Calculated properties

formula & symmetry & case & method & remark & result \\
\hline
Fe3Ga & Immm & -1% uniaxial strain along [010] & DFT-r2SCAN & - & maximum first-shell bond length around iron 3.103 angstrom; average Poisson strain 0.329 % \\
orthorhombic CoSi & Immm, No. 71 & [010], [001] shear strain component = +1.12% & DFT-PBEsol & - & N(E) within ~0.2 eV of E_F 0.567 states/eV per atom; average band velocity magnitude at E_F 2.872 10⁵ m/s; ΔE vs. the undeformed cell 0.629 meV/atom; stress in shear 1.576 GPa \\
InGa4AsSb4 & R3m & - & DFT-r2SCAN & - & volume 28.9 Å³ per atom \\
tetragonal CrFe5Ir2N2 & I4/mmm, No. 139 & - & DFT (LDA) & doubtful: it includes the strain energy of another functional's geometry & enthalpy of mixing ΔH_mix from the Pm-3m end members Cr3IrN and Fe3IrN 0.731 meV/atom \\
trigonal Ga5Sc3N8 & P3m1, No. 156 & lattice parameters set to Ga5Al3N8 values & DFT-PBEsol & - & minimum optical phonon frequency ω_min at the Γ point (imaginary modes negative) 26.43 1/cm; relative permittivity ε_r (electronic contribution, averaged over directions) 6.174; n_∞ (orientational average) 2.485; birefringence n_∥ − n_⊥ relative to the optic axis -0.002 \\
Cs2HfBrI5 & I4mm & - & PET-MAD-S 1.6 (machine-learned potential) & - & volume 43.5 Å³ per atom \\
trigonal AlB2P2Sb & P3m1, No. 156 & - & HSEsol & - & theoretical direct gap E_g,dir 1.322 eV \\
orthorhombic Si4CGe3 & Amm2, No. 38 & P = 12 GPa & DFT-r2SCAN & - & N(E) within ~0.2 eV of E_F 0.058 states/eV per atom \\